DFT results

Compound	Theory	Remark	Result
cubic CaSe(100)/cubic GaAs(100) junction, fit 2	r2SCAN+rVV10 with HSE06 band edges	-	valence-band offset (CaSe minus GaAs) -1.18 eV; conduction-band offset (CaSe minus GaAs) 0.360 eV
monoclinic Ta2O5(100)/cubic HfO2(110) junction	r2SCAN+rVV10 with HSE06 band edges	-	valence-band offset (Ta2O5 minus HfO2) -0.199 eV; conduction-band offset (Ta2O5 minus HfO2) -0.945 eV
LaScO3–SrSnO3 heterointerface, coherently strained to (001)-oriented PbHfO3	a dielectric-dependent hybrid+SOC	this method failed a lab check: barrier for electrons	conduction-band offset (SrSnO3 minus LaScO3) -2.63 eV
Cr(110)/tungsten carbide-type TaN(10−10) interface	r2SCAN+rVV10	-	work of separation W_sep 3.38 J/m2; work of adhesion Wad (at most 2γ_metal) 3.38 J/m2; contact angle (CA) 85.5 °; interfacial separation 1.78 angstrom
Ca2N contact to monolayer WSSe (Se side down)	r2SCAN+rVV10 with HSE06 band edges	this method failed a lab check: a barrier's change between two contacts, against spectra	barrier height ΦBn 0.415 eV; barrier height ΦBp 1.51 eV
cubic LiBr(100) on tetragonal CuBSe2(101)	r2SCAN+rVV10	-	work of separation W_sep 0.293 J/m2; d_min (film–substrate) 2.55 angstrom; interface dipole -0.780 eV
IrSn/a-ZrO2	r2SCAN with HSE06 band edges	a learned potential made the glass; doubtful	barrier height ΦBp 3.58 eV
R-3 MgPdF6(01-12) on C2/c LuNbO4(010)	r2SCAN+rVV10	-	work of separation W_sep 0.753 J/m2; d_min (film–substrate) 2.16 angstrom; interface dipole 0.921 eV